Relaxed structures from a DFT study of the gas-phase abstraction Co(Me-amd)2 + OH → Co(CH3NC(CH2)NCH3)(Me-amd) + H2O; Me-amd: N,N'-dimethylacetamidinate

They can include metastable forms and fragments. Learned potentials proposed many of the starting structures.

The reactants' complex (8 C, 1 Co, 19 H, 4 N and 1 O atoms, quintet), relaxed in ωB97X-D3(BJ):
33
pbc="F F F"
Co 1.198 -0.433 -0.005
C 0.059 1.529 -2.27
H 0.692 2.302 -1.81
H 0.27 1.532 -3.356
H -0.994 1.838 -2.13
N 0.359 0.261 -1.655
C -0.316 -0.864 -1.914
C -1.446 -0.919 -2.907
H -2.331 -0.415 -2.486
H -1.722 -1.951 -3.157
H -1.173 -0.388 -3.83
N 0.092 -1.864 -1.165
C -0.608 -3.125 -1.086
H -0.084 -3.778 -0.373
H -1.652 -3.021 -0.733
H -0.632 -3.656 -2.055
C 1.749 2.719 1.068
H 0.964 3.448 0.789
H 2.166 3.027 2.045
H 2.56 2.805 0.331
N 1.273 1.358 1.077
C 0.337 0.905 1.883
C -0.319 1.675 2.996
H -0.259 1.105 3.936
H -1.387 1.821 2.77
H 0.145 2.658 3.147
N 0.001 -0.352 1.58
C -0.975 -1.118 2.311
H -1.962 -0.62 2.358
H -0.658 -1.332 3.349
H -1.118 -2.084 1.806
O 2.834 -1.147 0.029
H 2.937 -1.917 -0.543
